Within PBE+D3(BJ), trigonal InGa3Te4 in P3m1, No. 156 is found to have an elastic constant C33 of 33.32 GPa, an elastic constant C44 of 11.68 GPa and a Poisson's ratio (Hill average) of 0.240. ScAlO3 in R32 was studied in r2SCAN, where its elastic constant C33 equals 339.4 GPa, its elastic constant C44 equals 108.0 GPa, its Poisson's ratio (Hill average) equals 0.281, its longitudinal speed of sound in a polycrystal equals 9.645 km/s, its transverse speed of sound in a polycrystal equals 5.323 km/s and its elastic Debye temperature equals 818.0 K. When ScAlO3 (perovskite, Pnma) is measured, the longitudinal speed of sound is 10.08 km/s (isotropic aggregate value) and the transverse speed of sound is 5.72 km/s (isotropic aggregate value).